Relaxed structures from a DFT study of a Ga vacancy near the interface of pseudomorphic Al0.5Ga0.5N on GaN(0001)

They can include metastable forms and reference structures, such as a clean host or a free molecule. Learned potentials proposed many of the starting structures, and made any amorphous part.

A periodic cell (Al40Ga119N160, charge +4, net moment 1 μB), relaxed in HSE06:
319
Lattice="12.7344 0 0 0 11.0283 0 0 0 25.6158" pbc="T T T"
N 3.179 1.583 0.574
N 9.542 1.843 0.669
N 12.728 1.82 0.687
N 6.365 1.855 0.725
N 7.898 4.599 0.684
N 11.124 4.604 0.693
N 6.369 7.343 0.67
N 9.554 7.343 0.712
N 12.728 7.336 0.656
N 3.206 7.386 0.703
N 1.579 10.099 0.708
N 4.795 10.11 0.665
N 7.965 10.113 0.708
N 11.124 10.096 0.654
N 4.595 4.548 0.928
Ga 1.558 0.9 1.341
Ga 4.823 0.903 1.331
Ga 7.967 0.915 1.342
Ga 11.089 0.872 1.319
Ga 9.479 3.669 1.323
Ga 7.962 6.434 1.34
Ga 6.389 9.195 1.323
Ga 9.542 9.181 1.339
Ga 12.695 9.22 1.318
Ga 3.21 9.265 1.335
Ga 12.415 3.489 1.433
Ga 6.381 3.645 1.413
Ga 11.131 6.44 1.352
Ga 4.802 6.557 1.397
Ga 1.602 6.79 1.432
N 3.4 4.293 1.571
N 3.367 4.104 2.822
N 1.599 0.925 3.283
N 4.813 0.927 3.283
N 7.983 0.929 3.293
N 11.165 0.928 3.273
N 0.037 3.675 3.265
N 6.444 3.672 3.331
N 9.591 3.68 3.275
N 7.985 6.438 3.292
N 11.164 6.438 3.292
N 1.605 6.482 3.284
N 4.825 6.504 3.312
N 0.001 9.192 3.272
N 3.203 9.212 3.288
N 6.402 9.207 3.279
N 9.571 9.198 3.289
Ga 9.571 1.844 3.945
Ga 1.585 4.647 3.855
Ga 4.95 4.683 3.944
Ga 9.567 7.368 3.947
Ga 1.583 10.069 3.948
Ga 7.991 10.124 3.946
Ga 11.145 10.118 3.948
Ga 3.211 1.527 4.034
Ga 0.006 1.818 3.97
Ga 6.416 1.838 3.976
Ga 8.028 4.613 3.966
Ga 11.142 4.623 3.962
Ga 3.23 7.391 3.979
Ga 6.437 7.394 3.966
Ga 12.709 7.379 3.971
Ga 4.827 10.077 3.954
N 1.642 4.588 5.785
N 0.021 1.842 5.887
N 3.206 1.838 5.879
N 6.391 1.84 5.902
N 9.574 1.845 5.885
N 4.798 4.6 5.851
N 7.992 4.602 5.899
N 11.175 4.599 5.885
N 0.023 7.355 5.891
N 3.206 7.362 5.894
N 6.395 7.36 5.897
N 9.576 7.357 5.888
N 1.61 10.115 5.882
N 4.795 10.116 5.888
N 7.98 10.115 5.889
N 11.165 10.115 5.886
Ga 0.032 3.682 6.526
Ga 3.214 3.691 6.521
Ga 6.402 3.679 6.548
Ga 1.616 6.434 6.527
Ga 4.804 6.446 6.548
Ga 9.57 9.194 6.548
Ga 1.589 0.913 6.566
Ga 4.824 0.914 6.57
Ga 7.99 0.919 6.553
Ga 11.153 0.92 6.551
Ga 9.579 3.676 6.554
Ga 7.989 6.441 6.556
Ga 11.158 6.439 6.554
Ga 0.014 9.196 6.554
Ga 3.202 9.202 6.558
Ga 6.396 9.197 6.556
N 1.609 0.921 8.489
N 4.79 0.922 8.491
N 7.977 0.922 8.492
N 11.161 0.922 8.486
N 0.027 3.682 8.464
N 3.201 3.678 8.453
N 6.382 3.68 8.483
N 9.572 3.678 8.488
N 1.61 6.425 8.463
N 4.792 6.432 8.481
N 7.977 6.437 8.491
N 11.16 6.434 8.488
N 0.018 9.191 8.487
N 3.198 9.193 8.49
N 6.381 9.194 8.49
N 9.568 9.193 8.489
Ga 0.013 1.844 9.138
Ga 3.2 1.845 9.137
Ga 6.386 1.842 9.143
Ga 9.569 1.841 9.141
Ga 1.613 4.596 9.132
Ga 4.79 4.596 9.136
Ga 7.979 4.599 9.137
Ga 11.163 4.596 9.136
Ga 3.197 7.349 9.134
Ga 0.019 7.351 9.133
Ga 6.385 7.355 9.138
Ga 9.567 7.355 9.143
Ga 1.605 10.108 9.148
Ga 4.792 10.109 9.145
Ga 7.975 10.111 9.143
Ga 11.159 10.112 9.139
N 0.009 1.84 11.082
N 3.195 1.843 11.077
N 6.374 1.838 11.086
N 9.564 1.839 11.083
N 1.606 4.595 11.073
N 4.78 4.592 11.08
N 7.971 4.595 11.08
N 11.155 4.593 11.082
N 3.189 7.349 11.08
N 0.016 7.351 11.076
N 6.377 7.352 11.08
N 9.561 7.35 11.088
N 1.599 10.11 11.09
N 4.786 10.111 11.084
N 7.966 10.107 11.087
N 11.156 10.111 11.082
Ga 1.603 0.923 11.723
Ga 4.781 0.919 11.733
Ga 7.97 0.92 11.72
Ga 11.151 0.918 11.732
Ga 0.013 3.678 11.723
Ga 3.19 3.676 11.736
Ga 6.378 3.678 11.72
Ga 9.56 3.676 11.731
Ga 1.599 6.43 11.733
Ga 4.785 6.433 11.72
Ga 7.966 6.432 11.73
Ga 11.156 6.433 11.721
Ga 0.007 9.186 11.732
Ga 3.194 9.189 11.722
Ga 6.374 9.188 11.732
Ga 9.562 9.191 11.721
N 1.626 0.938 13.673
N 4.746 0.902 13.694
N 7.992 0.936 13.668
N 11.118 0.902 13.694
N 0.036 3.694 13.673
N 3.155 3.658 13.697
N 6.399 3.694 13.67
N 9.526 3.659 13.693
N 1.565 6.411 13.695
N 4.807 6.448 13.671
N 7.932 6.415 13.69
N 11.178 6.448 13.672
N 3.217 9.203 13.671
N 6.34 9.171 13.692
N 9.584 9.206 13.669
N 12.708 9.168 13.694
Ga 0.005 1.841 14.291
Al 3.185 1.838 14.279
Ga 6.373 1.838 14.283
Al 9.552 1.836 14.27
Al 1.593 4.593 14.282
Ga 4.779 4.594 14.29
Al 7.96 4.594 14.27
Ga 11.149 4.594 14.29
Al 0.003 7.347 14.277
Ga 3.187 7.35 14.289
Al 6.369 7.35 14.271
Ga 9.555 7.352 14.283
Ga 1.597 10.108 14.282
Al 4.777 10.106 14.271
Ga 7.964 10.109 14.284
Al 11.144 10.106 14.27
N 3.15 1.822 16.182
N 9.513 1.817 16.168
N 6.394 1.852 16.243
N 1.557 4.574 16.187
N 7.923 4.574 16.168
N 6.332 7.33 16.169
N 12.704 7.327 16.18
N 9.575 7.365 16.244
N 1.618 10.123 16.243
N 4.742 10.087 16.17
N 7.984 10.123 16.244
N 11.107 10.087 16.168
N 0.025 1.857 16.257
N 4.797 4.607 16.256
N 11.171 4.606 16.256
N 3.206 7.363 16.255
Al 1.593 0.917 16.795
Ga 4.769 0.91 16.798
Al 7.959 0.918 16.797
Ga 11.125 0.909 16.795
Al 0.004 3.679 16.817
Ga 3.168 3.671 16.817
Al 6.371 3.674 16.795
Ga 9.533 3.666 16.798
Ga 1.581 6.421 16.817
Al 4.78 6.434 16.797
Ga 7.946 6.424 16.802
Al 11.14 6.434 16.796
Al 3.186 9.192 16.794
Ga 6.357 9.18 16.8
Al 9.55 9.189 16.795
Ga 12.721 9.185 16.795
N 1.617 0.929 18.699
N 7.981 0.935 18.701
N 0.032 3.698 18.743
N 6.394 3.691 18.698
N 4.807 6.45 18.701
N 11.162 6.451 18.698
N 3.212 9.207 18.697
N 9.573 9.205 18.698
N 4.742 0.896 18.769
N 11.095 0.895 18.764
N 3.137 3.659 18.815
N 9.502 3.652 18.769
N 1.555 6.404 18.814
N 7.917 6.408 18.773
N 6.33 9.164 18.77
N 12.692 9.17 18.764
Al 3.173 1.814 19.306
Ga 6.37 1.842 19.32
Al 9.531 1.83 19.318
Ga 12.726 1.819 19.298
Ga 4.792 4.603 19.306
Al 7.94 4.588 19.326
Ga 11.119 4.602 19.305
Al 6.358 7.346 19.326
Ga 3.201 7.362 19.307
Ga 9.542 7.356 19.316
Al 12.706 7.353 19.307
Ga 1.59 10.101 19.309
Al 4.769 10.1 19.314
Ga 7.957 10.111 19.317
Al 11.122 10.101 19.313
Al 1.577 4.588 19.365
N 3.141 1.783 21.215
N 9.496 1.815 21.226
N 7.897 4.57 21.238
N 6.318 7.323 21.237
N 12.666 7.341 21.214
N 4.739 10.08 21.219
N 11.086 10.081 21.219
N 0.004 1.824 21.275
N 6.386 1.863 21.304
N 4.81 4.615 21.292
N 11.127 4.613 21.283
N 3.226 7.379 21.294
N 9.562 7.365 21.293
N 1.61 10.11 21.287
N 7.974 10.125 21.295
N 1.542 4.569 21.401
Al 1.572 0.899 21.819
Ga 4.777 0.89 21.828
Al 7.947 0.916 21.847
Ga 11.098 0.894 21.832
Ga 3.251 3.609 21.766
Al 12.631 3.621 21.78
Ga 9.502 3.662 21.843
Ga 7.938 6.423 21.846
Al 11.118 6.435 21.837
Ga 1.571 6.534 21.772
Al 3.188 9.205 21.839
Ga 6.353 9.177 21.841
Al 9.534 9.185 21.841
Ga 12.7 9.196 21.833
Al 6.358 3.678 21.87
Al 4.778 6.429 21.859
Al 1.562 4.586 23.648
N 1.596 0.925 23.726
N 12.705 3.668 23.714
N 11.164 6.445 23.749
N 9.569 9.202 23.748
N 4.735 0.89 23.8
N 7.971 0.94 23.758
N 11.085 0.892 23.811
N 3.13 3.627 23.797
N 6.333 3.709 23.809
N 9.478 3.656 23.824
N 1.55 6.427 23.796
N 4.786 6.422 23.794
N 7.91 6.407 23.822
N 3.209 9.21 23.753
N 6.321 9.157 23.817
N 12.685 9.16 23.812
Al 3.159 1.806 24.297
Ga 12.716 1.819 24.324
Ga 11.108 4.598 24.334
Ga 3.182 7.363 24.343
Ga 1.578 10.101 24.347
Ga 6.355 1.836 24.369
Al 9.525 1.832 24.37
Ga 4.692 4.58 24.401
Al 7.917 4.597 24.386
Al 6.359 7.343 24.373
Al 12.712 7.342 24.35
Ga 9.538 7.353 24.362
Al 4.773 10.103 24.364
Ga 7.952 10.107 24.359
Al 11.118 10.097 24.358

A periodic cell (Al40Ga119N160, charge +3), relaxed in HSE06:
319
Lattice="12.7344 0 0 0 11.0283 0 0 0 25.6158" pbc="T T T"
N 3.189 1.713 0.629
N 0.013 1.845 0.731
N 6.384 1.803 0.695
N 9.56 1.835 0.674
N 7.979 4.595 0.662
N 11.208 4.596 0.729
N 6.373 7.325 0.662
N 9.553 7.338 0.717
N 12.72 7.343 0.675
N 3.163 7.393 0.71
N 1.559 10.101 0.718
N 4.803 10.085 0.674
N 7.983 10.09 0.7
N 11.135 10.107 0.668
N 1.777 4.574 0.893
Ga 1.637 0.947 1.304
Ga 4.726 0.933 1.292
Ga 8.007 0.873 1.334
Ga 11.152 0.907 1.328
Ga 9.623 3.659 1.324
Ga 7.971 6.43 1.342
Ga 6.392 9.224 1.32
Ga 9.571 9.179 1.34
Ga 12.71 9.201 1.324
Ga 3.169 9.283 1.329
Ga 6.689 3.477 1.422
Ga 0.016 3.634 1.407
Ga 11.143 6.433 1.354
Ga 1.563 6.559 1.386
Ga 4.76 6.793 1.439
N 2.985 4.345 1.558
N 3.006 4.149 2.804
N 1.554 0.923 3.288
N 4.774 0.915 3.276
N 7.942 0.928 3.286
N 11.12 0.925 3.288
N 6.332 3.678 3.257
N 9.509 3.678 3.277
N 12.665 3.67 3.331
N 7.94 6.433 3.288
N 11.117 6.436 3.304
N 1.539 6.511 3.31
N 4.766 6.492 3.291
N 3.17 9.214 3.29
N 6.37 9.19 3.278
N 9.536 9.195 3.294
N 12.693 9.205 3.285
Ga 4.776 4.65 3.837
Ga 9.536 1.84 3.941
Ga 1.42 4.686 3.933
Ga 9.535 7.365 3.945
Ga 1.542 10.084 3.937
Ga 4.788 10.076 3.939
Ga 7.958 10.116 3.943
Ga 11.113 10.125 3.946
Ga 3.162 1.521 4.013
Ga 6.353 1.813 3.955
Ga 12.696 1.83 3.962
Ga 7.957 4.618 3.957
Ga 11.079 4.607 3.958
Ga 3.137 7.397 3.972
Ga 6.396 7.379 3.967
Ga 12.666 7.396 3.965
N 1.572 4.599 5.845
N 4.728 4.588 5.777
N 3.165 1.838 5.87
N 6.349 1.843 5.881
N 9.53 1.843 5.886
N 12.712 1.839 5.898
N 7.928 4.598 5.883
N 11.112 4.601 5.896
N 3.162 7.361 5.893
N 6.348 7.353 5.892
N 9.527 7.356 5.889
N 12.707 7.359 5.9
N 1.573 10.113 5.884
N 4.76 10.113 5.882
N 7.939 10.113 5.887
N 11.122 10.114 5.892
Ga 7.948 0.92 6.543
Ga 11.115 0.919 6.547
Ga 3.156 3.687 6.508
Ga 6.334 3.681 6.516
Ga 9.525 3.674 6.547
Ga 12.703 3.676 6.538
Ga 1.566 6.445 6.539
Ga 4.752 6.431 6.519
Ga 7.944 6.437 6.547
Ga 3.165 9.202 6.548
Ga 6.354 9.195 6.547
Ga 9.532 9.193 6.544
Ga 12.709 9.198 6.55
Ga 1.548 0.913 6.556
Ga 4.778 0.914 6.553
Ga 11.115 6.438 6.551
N 3.168 3.677 8.447
N 1.579 0.921 8.487
N 4.759 0.921 8.481
N 7.941 0.921 8.484
N 11.126 0.922 8.487
N 6.34 3.681 8.459
N 9.531 3.677 8.485
N 12.72 3.68 8.478
N 1.576 6.431 8.475
N 4.758 6.424 8.461
N 7.943 6.433 8.483
N 11.125 6.435 8.492
N 3.17 9.192 8.486
N 6.351 9.19 8.484
N 9.534 9.192 8.488
N 12.721 9.194 8.488
Ga 3.17 1.844 9.127
Ga 6.353 1.843 9.13
Ga 9.536 1.84 9.135
Ga 12.715 1.841 9.135
Ga 1.578 4.596 9.125
Ga 4.755 4.594 9.127
Ga 7.939 4.596 9.127
Ga 11.124 4.596 9.134
Ga 3.169 7.349 9.126
Ga 6.351 7.35 9.126
Ga 9.533 7.354 9.138
Ga 12.72 7.354 9.132
Ga 1.577 10.107 9.14
Ga 4.763 10.109 9.136
Ga 7.944 10.11 9.136
Ga 11.128 10.111 9.135
N 3.178 1.842 11.07
N 6.355 1.839 11.077
N 9.543 1.839 11.079
N 12.724 1.837 11.081
N 1.588 4.594 11.069
N 4.761 4.592 11.073
N 7.948 4.595 11.072
N 11.131 4.592 11.081
N 3.174 7.349 11.075
N 9.537 7.35 11.085
N 6.357 7.351 11.072
N 12.729 7.352 11.076
N 1.582 10.108 11.085
N 4.769 10.111 11.078
N 7.947 10.108 11.084
N 11.136 10.11 11.079
Ga 1.586 0.921 11.716
Ga 4.765 0.919 11.727
Ga 7.951 0.92 11.717
Ga 11.132 0.917 11.728
Ga 3.173 3.675 11.729
Ga 6.359 3.678 11.717
Ga 9.538 3.675 11.727
Ga 12.728 3.677 11.716
Ga 1.583 6.43 11.726
Ga 4.768 6.432 11.716
Ga 7.946 6.43 11.727
Ga 11.136 6.433 11.716
Ga 3.178 9.189 11.716
Ga 6.356 9.186 11.727
Ga 9.544 9.191 11.719
Ga 12.724 9.188 11.729
N 1.622 0.936 13.665
N 4.743 0.901 13.689
N 7.986 0.936 13.666
N 11.111 0.9 13.688
N 0.03 3.693 13.665
N 3.153 3.658 13.69
N 6.394 3.693 13.667
N 9.518 3.658 13.689
N 1.561 6.413 13.688
N 4.803 6.447 13.666
N 7.926 6.413 13.69
N 11.171 6.449 13.665
N 3.212 9.204 13.665
N 6.335 9.169 13.689
N 9.579 9.206 13.667
N 12.703 9.171 13.689
Ga 0.001 1.838 14.283
Al 3.181 1.836 14.273
Ga 6.369 1.839 14.286
Al 9.549 1.836 14.27
Al 1.59 4.592 14.273
Ga 4.777 4.595 14.289
Al 7.956 4.592 14.274
Ga 11.144 4.595 14.283
Al 6.364 7.348 14.273
Al 12.732 7.349 14.27
Ga 3.185 7.35 14.286
Ga 9.553 7.351 14.284
Ga 1.593 10.108 14.283
Al 4.773 10.106 14.268
Ga 7.96 10.108 14.283
Al 11.141 10.107 14.271
N 3.155 1.819 16.172
N 9.525 1.817 16.167
N 0.033 1.852 16.241
N 6.401 1.854 16.248
N 1.566 4.573 16.172
N 7.931 4.572 16.174
N 11.177 4.609 16.242
N 6.337 7.328 16.173
N 12.707 7.33 16.168
N 3.218 7.364 16.248
N 9.585 7.365 16.244
N 1.624 10.122 16.242
N 4.747 10.087 16.166
N 7.993 10.122 16.241
N 11.116 10.088 16.168
N 4.809 4.609 16.253
Al 1.598 0.918 16.799
Ga 4.771 0.909 16.799
Al 7.973 0.918 16.797
Ga 11.14 0.91 16.804
Al 0.009 3.675 16.799
Ga 3.179 3.668 16.808
Al 6.378 3.676 16.807
Ga 9.551 3.667 16.803
Ga 1.585 6.426 16.803
Al 4.785 6.433 16.809
Ga 7.957 6.426 16.802
Al 11.154 6.432 16.803
Al 3.192 9.191 16.798
Ga 6.364 9.183 16.8
Al 9.563 9.19 16.799
Ga 12.729 9.181 16.804
N 1.631 0.934 18.698
N 8.009 0.933 18.697
N 0.045 3.692 18.7
N 6.41 3.694 18.72
N 4.817 6.446 18.723
N 11.19 6.446 18.706
N 3.225 9.206 18.699
N 9.597 9.205 18.7
N 4.755 0.893 18.764
N 11.125 0.898 18.771
N 3.165 3.656 18.789
N 9.537 3.654 18.771
N 1.568 6.411 18.772
N 7.941 6.412 18.77
N 6.347 9.168 18.766
N 12.712 9.165 18.771
Ga 0.018 1.843 19.33
Al 3.187 1.819 19.314
Ga 6.389 1.825 19.311
Al 9.562 1.83 19.325
Al 1.589 4.591 19.322
Ga 4.794 4.594 19.329
Al 7.979 4.591 19.319
Ga 11.168 4.594 19.332
Al 0.005 7.345 19.332
Ga 3.189 7.359 19.321
Al 6.381 7.35 19.318
Ga 9.574 7.354 19.322
Ga 1.605 10.11 19.322
Al 4.78 10.098 19.32
Ga 7.981 10.108 19.319
Al 11.15 10.103 19.326
N 3.161 1.795 21.214
N 9.537 1.814 21.228
N 1.565 4.574 21.229
N 7.961 4.573 21.224
N 6.356 7.334 21.223
N 12.72 7.322 21.24
N 4.754 10.079 21.221
N 11.125 10.086 21.228
N 6.421 1.836 21.284
N 0.046 1.863 21.306
N 11.202 4.605 21.314
N 3.214 7.372 21.303
N 9.601 7.363 21.296
N 1.631 10.122 21.292
N 8.008 10.118 21.293
N 4.824 4.605 21.376
Ga 4.783 0.9 21.838
Al 7.992 0.909 21.843
Ga 3.14 3.625 21.799
Al 6.439 3.644 21.798
Ga 9.577 3.662 21.849
Ga 7.975 6.428 21.84
Al 4.793 6.481 21.806
Al 3.195 9.202 21.849
Ga 6.376 9.191 21.842
Al 9.576 9.187 21.847
Al 1.603 0.91 21.852
Ga 11.155 0.909 21.851
Al 0.029 3.677 21.883
Ga 1.592 6.417 21.864
Al 11.164 6.43 21.857
Ga 0.004 9.181 21.851
N 1.637 0.936 23.744
N 6.449 3.676 23.745
N 4.773 0.889 23.796
N 8.02 0.932 23.751
N 11.133 0.899 23.823
N 3.178 3.63 23.814
N 0.106 3.71 23.818
N 9.553 3.655 23.828
N 7.94 6.406 23.818
N 11.194 6.445 23.763
N 4.819 6.465 23.755
N 3.23 9.213 23.757
N 6.349 9.16 23.816
N 9.604 9.201 23.752
N 12.715 9.159 23.82
Ga 4.798 4.577 23.874
N 1.584 6.385 23.866
Ga 6.39 1.805 24.341
Ga 0.032 1.832 24.383
Al 3.204 1.795 24.429
Al 9.574 1.829 24.378
Al 1.68 4.575 24.434
Al 7.996 4.594 24.36
Ga 11.188 4.598 24.378
Al 0.006 7.345 24.381
Al 6.391 7.348 24.361
Ga 3.187 7.375 24.355
Ga 9.576 7.352 24.368
Ga 1.6 10.121 24.374
Al 4.789 10.105 24.38
Ga 7.986 10.101 24.351
Al 11.155 10.103 24.377

A periodic cell (Al40Ga119N160, charge +3), relaxed in HSE06:
319
Lattice="12.7344 0 0 0 11.0283 0 0 0 25.6158" pbc="T T T"
N 6.359 1.847 0.701
N 9.541 1.838 0.674
N 12.689 1.815 0.723
N 7.985 4.617 0.659
N 11.214 4.592 0.721
N 0.067 7.291 0.691
N 9.575 7.339 0.717
N 3.188 7.369 0.706
N 6.384 7.379 0.661
N 7.974 10.108 0.706
N 11.15 10.076 0.676
N 1.595 10.159 0.723
N 4.74 10.197 0.689
N 3.074 2.156 0.838
N 1.821 4.347 0.839
Ga 7.994 0.887 1.348
Ga 11.116 0.879 1.34
Ga 9.63 3.665 1.333
Ga 7.983 6.452 1.347
Ga 0.01 9.167 1.336
Ga 9.569 9.174 1.349
Ga 6.366 9.277 1.334
Ga 1.529 0.96 1.386
Ga 4.737 1.021 1.369
Ga 6.699 3.516 1.443
Ga 0.02 3.609 1.386
N 3.04 3.593 1.389
Ga 1.654 6.371 1.372
Ga 11.176 6.429 1.356
Ga 4.794 6.806 1.448
Ga 3.159 9.264 1.358
N 3.073 3.612 2.94
N 1.541 0.889 3.311
N 4.746 0.922 3.29
N 7.932 0.914 3.288
N 11.107 0.897 3.291
N 12.686 3.644 3.311
N 6.349 3.669 3.27
N 9.52 3.667 3.28
N 1.586 6.408 3.293
N 4.761 6.425 3.273
N 7.944 6.429 3.286
N 11.132 6.419 3.299
N 3.169 9.178 3.294
N 6.341 9.183 3.278
N 9.534 9.18 3.294
N 12.718 9.165 3.286
Ga 4.709 4.558 3.804
Ga 3.127 1.804 3.883
Ga 9.531 1.826 3.948
Ga 1.536 4.566 3.882
Ga 9.549 7.349 3.946
Ga 12.715 7.338 3.945
Ga 4.755 10.101 3.946
Ga 7.949 10.098 3.945
Ga 11.127 10.091 3.946
Ga 6.344 1.804 3.961
Ga 12.685 1.809 3.963
Ga 7.962 4.612 3.963
Ga 11.111 4.588 3.952
Ga 3.143 7.352 3.964
Ga 6.383 7.355 3.963
Ga 1.56 10.083 3.952
N 3.159 1.845 5.827
N 1.585 4.571 5.828
N 4.728 4.569 5.768
N 6.347 1.83 5.882
N 9.529 1.828 5.888
N 12.708 1.822 5.895
N 7.935 4.588 5.886
N 11.12 4.585 5.89
N 3.168 7.342 5.884
N 6.348 7.341 5.885
N 9.534 7.342 5.887
N 12.722 7.337 5.885
N 1.577 10.096 5.889
N 4.757 10.104 5.882
N 7.939 10.099 5.885
N 11.127 10.095 5.889
Ga 1.572 0.911 6.525
Ga 4.747 0.917 6.521
Ga 7.943 0.908 6.542
Ga 11.119 0.903 6.544
Ga 3.162 3.664 6.514
Ga 6.331 3.672 6.507
Ga 9.532 3.663 6.544
Ga 12.717 3.663 6.525
Ga 1.575 6.411 6.521
Ga 4.755 6.406 6.507
Ga 7.947 6.428 6.544
Ga 11.126 6.423 6.541
Ga 3.167 9.183 6.543
Ga 6.348 9.186 6.541
Ga 9.535 9.18 6.541
Ga 12.718 9.177 6.542
N 1.583 0.913 8.471
N 4.755 0.914 8.464
N 7.941 0.912 8.484
N 11.127 0.91 8.486
N 3.172 3.669 8.456
N 6.343 3.673 8.456
N 9.534 3.668 8.483
N 12.724 3.67 8.472
N 1.58 6.418 8.465
N 4.762 6.414 8.455
N 7.945 6.426 8.482
N 11.129 6.426 8.485
N 3.172 9.179 8.483
N 6.351 9.182 8.48
N 9.535 9.183 8.486
N 12.723 9.181 8.483
Ga 3.17 1.833 9.121
Ga 6.347 1.834 9.118
Ga 9.537 1.831 9.131
Ga 12.722 1.83 9.123
Ga 1.581 4.586 9.121
Ga 4.758 4.585 9.124
Ga 7.941 4.587 9.121
Ga 11.129 4.587 9.127
Ga 3.171 7.337 9.118
Ga 6.351 7.342 9.12
Ga 9.537 7.345 9.133
Ga 12.726 7.343 9.124
Ga 1.579 10.102 9.127
Ga 4.762 10.105 9.124
Ga 7.944 10.101 9.132
Ga 11.131 10.101 9.13
N 3.178 1.837 11.07
N 6.354 1.835 11.072
N 9.543 1.834 11.078
N 12.725 1.832 11.076
N 1.588 4.59 11.07
N 4.763 4.588 11.075
N 7.949 4.59 11.071
N 11.133 4.588 11.079
N 3.175 7.343 11.072
N 6.357 7.347 11.07
N 9.539 7.345 11.084
N 12.732 7.347 11.073
N 1.582 10.104 11.078
N 4.769 10.108 11.073
N 7.947 10.103 11.083
N 11.137 10.104 11.078
Ga 1.586 0.916 11.711
Ga 4.765 0.915 11.722
Ga 7.95 0.917 11.712
Ga 11.133 0.913 11.722
Ga 3.174 3.67 11.725
Ga 6.359 3.673 11.713
Ga 9.539 3.671 11.722
Ga 12.729 3.672 11.711
Ga 1.584 6.426 11.722
Ga 4.768 6.429 11.713
Ga 7.947 6.426 11.723
Ga 11.138 6.429 11.711
Ga 3.178 9.185 11.709
Ga 6.356 9.183 11.722
Ga 9.545 9.187 11.715
Ga 12.726 9.184 11.722
N 1.621 0.936 13.665
N 4.742 0.901 13.69
N 7.985 0.936 13.666
N 11.111 0.9 13.688
N 0.03 3.693 13.665
N 3.152 3.658 13.692
N 6.394 3.693 13.668
N 9.517 3.658 13.689
N 1.561 6.413 13.69
N 4.803 6.448 13.668
N 7.925 6.414 13.691
N 11.172 6.449 13.665
N 3.212 9.205 13.664
N 6.333 9.17 13.689
N 9.579 9.207 13.668
N 12.703 9.171 13.688
Ga 0 1.838 14.28
Al 3.18 1.837 14.271
Ga 6.367 1.839 14.284
Al 9.548 1.836 14.267
Al 1.59 4.593 14.271
Ga 4.776 4.596 14.287
Al 7.956 4.593 14.271
Ga 11.144 4.596 14.28
Ga 3.185 7.353 14.284
Al 6.363 7.35 14.271
Ga 9.552 7.352 14.28
Al 12.732 7.351 14.268
Ga 1.593 10.109 14.28
Al 4.771 10.107 14.267
Ga 7.959 10.11 14.28
Al 11.141 10.108 14.269
N 3.153 1.823 16.175
N 9.523 1.82 16.169
N 0.031 1.856 16.244
N 1.565 4.577 16.175
N 7.929 4.577 16.176
N 11.176 4.613 16.244
N 6.336 7.335 16.176
N 12.706 7.335 16.169
N 9.584 7.37 16.245
N 1.623 10.127 16.245
N 4.744 10.093 16.169
N 7.99 10.127 16.245
N 11.115 10.092 16.171
N 6.398 1.858 16.251
N 4.808 4.614 16.257
N 3.216 7.371 16.252
Al 1.596 0.923 16.799
Ga 4.769 0.914 16.799
Al 7.97 0.923 16.798
Ga 11.139 0.915 16.804
Al 0.007 3.678 16.799
Ga 3.178 3.673 16.807
Al 6.377 3.681 16.806
Ga 9.55 3.671 16.8
Ga 1.584 6.432 16.8
Al 4.783 6.44 16.807
Ga 7.956 6.431 16.799
Al 11.153 6.437 16.801
Al 3.19 9.198 16.802
Ga 6.361 9.191 16.801
Al 9.561 9.195 16.798
Ga 12.729 9.186 16.805
N 1.629 0.943 18.704
N 8.002 0.943 18.704
N 0.042 3.696 18.703
N 6.408 3.701 18.725
N 4.815 6.458 18.726
N 11.189 6.455 18.707
N 3.222 9.219 18.71
N 9.594 9.214 18.703
N 4.75 0.904 18.772
N 11.122 0.905 18.777
N 3.164 3.664 18.795
N 9.534 3.662 18.772
N 1.566 6.42 18.773
N 7.938 6.422 18.771
N 6.341 9.182 18.773
N 12.713 9.174 18.777
Ga 0.015 1.847 19.335
Al 3.183 1.828 19.317
Ga 6.382 1.833 19.317
Al 9.558 1.839 19.326
Al 1.584 4.601 19.318
Ga 4.794 4.606 19.323
Al 7.977 4.602 19.317
Ga 11.164 4.603 19.329
Al 0.004 7.354 19.334
Ga 3.185 7.369 19.321
Al 6.381 7.364 19.318
Ga 9.574 7.362 19.322
Ga 1.601 10.122 19.333
Al 4.776 10.113 19.331
Ga 7.979 10.117 19.322
Al 11.148 10.11 19.328
N 3.154 1.813 21.226
N 9.53 1.824 21.232
N 1.558 4.585 21.226
N 7.959 4.587 21.224
N 12.722 7.333 21.244
N 6.357 7.357 21.225
N 4.747 10.107 21.244
N 11.123 10.091 21.233
N 6.406 1.846 21.302
N 0.045 1.865 21.32
N 11.198 4.616 21.311
N 3.21 7.387 21.307
N 9.601 7.373 21.299
N 1.627 10.143 21.316
N 8.005 10.132 21.3
N 4.824 4.625 21.38
Al 7.984 0.921 21.848
Ga 3.14 3.652 21.781
Al 6.439 3.66 21.797
Ga 9.574 3.673 21.849
Ga 7.974 6.443 21.841
Al 4.794 6.505 21.8
Ga 6.372 9.212 21.849
Al 1.604 0.93 21.878
Ga 4.764 0.927 21.865
Ga 11.145 0.913 21.852
Al 0.021 3.684 21.877
Ga 1.59 6.423 21.869
Al 11.165 6.441 21.86
Ga 0.001 9.187 21.86
Al 3.19 9.214 21.859
Al 9.572 9.196 21.851
N 6.449 3.696 23.744
N 4.829 6.496 23.747
N 8.002 0.949 23.757
N 11.119 0.895 23.824
N 1.659 0.975 23.803
N 0.091 3.705 23.802
N 3.185 3.676 23.797
N 9.547 3.664 23.826
N 7.938 6.427 23.819
N 11.202 6.456 23.766
N 3.226 9.225 23.769
N 6.331 9.199 23.829
N 9.598 9.212 23.756
N 12.724 9.163 23.837
N 4.72 0.947 23.869
Ga 4.811 4.616 23.854
N 1.592 6.376 23.872
Ga 0 1.838 24.389
Ga 6.386 1.837 24.354
Al 9.563 1.839 24.381
Al 3.178 1.915 24.438
Al 1.661 4.556 24.439
Al 7.997 4.615 24.363
Ga 11.184 4.605 24.377
Al 0.023 7.338 24.401
Ga 3.19 7.376 24.359
Al 6.394 7.38 24.364
Ga 9.582 7.361 24.374
Ga 1.602 10.131 24.38
Al 4.767 10.14 24.393
Ga 7.983 10.118 24.361
Al 11.153 10.1 24.389
